Simulation summary

Calculations on IrB3S3 (space group Cm) with r2SCAN yield a volume per atom of 12 Å^3/atom.
Calculations on Ra2Pd2CuTl (10-1) (space group Cm) with r2SCAN yield a surface energy σ of 0.3 J/m².
With a fit to the RPA's screening (on r²SCAN's bands), we obtain for MgAl2Se2S2 (space group R-3m) an inverse range of the dielectric screening of 1.26 Å⁻¹.
With r2SCAN, we obtain for LaTi3SnBi3 (space group Fmmm) a crystallographic density D_x of 8.76 g/cm³, a formation energy with respect to competing phases of 5 meV/atom, an E_coh per atom of 4.07 eV atom⁻¹ and a density of states at the Fermi level of 0.60 per eV per atom.
With PBE with ACBN0's U's, we obtain for Al2SeS2 (space group I41md) an average ACBN0 Hubbard U on the p orbitals of the most electronegative anion of 3.8 eV.
Calculations on Na3TaI2F6 (space group P-3) with r2SCAN yield a volume per atom of 22 Å^3/atom.
Calculations on Br|Ge1Si1|CH3 at −1% strain with 3.3×10¹² electrons per cm² with VASP (PBE, rigid bands) yield an electric-field-induced change in E_g of 71 meV, a gate bias (V_G) of 0.249 V and a capacitance equivalent thickness of 1.61 nm.
Calculations on Ca2HgTh3N4 (space group R-3m) with r2SCAN yield a volume per atom of 19 Å^3/atom.